Co1 Mn2 Zn1(110) [P4mm, #99], 8.0 Å thick layer
functional: DFT (r2SCAN)
density of states within about 0.2 eV of the Fermi level: 0.776 states/eV per atom
spin polarisation near the Fermi level: 3.90 %
largest spin moment on one atom: 3.771 μB